DFT results

Within r²SCAN+rVV10, Hg8Pb (I4/mmm) is found to have a formation enthalpy of 0.0 eV atom⁻¹.
Within LDA, MgTi35 (P-6m2) is found to have a formation enthalpy of 0.0 eV atom⁻¹.
Within r²SCAN, tetragonal ZnPt6Ta (P4/mmm, #123) is found to have a formation enthalpy of -0.6 eV atom⁻¹.
Within r²SCAN+U, trigonal Nb18Ti5NiO36 (P3, #143) is found to have a formation enthalpy of -2.8 eV atom⁻¹.
MoRu6Al5 (Cmmm) was studied in r²SCAN, where its formation enthalpy equals -0.7 eV atom⁻¹.
Within r²SCAN, M'-thulium orthotantalate is found to have a formation enthalpy of -3.6 eV atom⁻¹.
hexagonal Rh3Ce7 (P6_3mc, #186) was studied in r²SCAN, where its formation enthalpy equals -0.5 eV atom⁻¹.
Within r²SCAN, tetragonal Zn8Ni4Y (I4/mmm, #139) is found to have a formation enthalpy of -0.3 eV atom⁻¹.
tetragonal RuBa2O5 (I4mm, #107) was studied in r²SCAN, where its formation enthalpy equals -2.1 eV atom⁻¹.
monoclinic Nb4Bi5RbO18 (Cm, #8) was studied in r²SCAN+rVV10, where its formation enthalpy equals -2.2 eV atom⁻¹.
arsenopyrite-type RuAsS was studied in r²SCAN+rVV10, where its formation enthalpy equals -0.6 eV atom⁻¹.
Within r²SCAN, Be35NiSe36 (P1) is found to have a formation enthalpy of -0.8 eV atom⁻¹.
Within r²SCAN, Al2C (P63/mmc) is found to have a formation enthalpy of -0.1 eV atom⁻¹.
orthorhombic SnCu2Cs2Te4 (Ibam, #72) was studied in r²SCAN+rVV10, where its formation enthalpy equals -0.6 eV atom⁻¹.
Within r²SCAN, orthorhombic PtNb (Pmma, #51) is found to have a formation enthalpy of -0.7 eV atom⁻¹.
Within PBEsol, monoclinic NbZr3C4 (C2/m, #12) is found to have a formation enthalpy of -0.9 eV atom⁻¹.
monoclinic Ti3ON (C2/m, #12) was studied in r²SCAN, where its formation enthalpy equals -1.9 eV atom⁻¹.
Within r²SCAN, orthorhombic Y2GeAs (Cmcm, #63) is found to have a formation enthalpy of -1.4 eV atom⁻¹.
Within HSE06+D3, monoclinic InBi3S6 (P2_1/m, #11) is found to have a formation enthalpy of -0.5 eV atom⁻¹.
Within r²SCAN, LaPt6B2 (R-3m) is found to have a formation enthalpy of -0.7 eV atom⁻¹.
tetragonal Ni5Fe4 (I4/mmm, #139) was studied in r²SCAN, where its formation enthalpy equals -0.1 eV atom⁻¹.
Within r²SCAN, tetragonal GaCo4Fe7 (P4/mmm, #123) is found to have a formation enthalpy of -0.2 eV atom⁻¹.
orthorhombic Bi2GaBa (Cmcm, #63) was studied in r²SCAN, where its formation enthalpy equals -0.5 eV atom⁻¹.
Within r²SCAN+rVV10, monoclinic CrTeSe4 (P2/m, #10) is found to have a formation enthalpy of -0.3 eV atom⁻¹.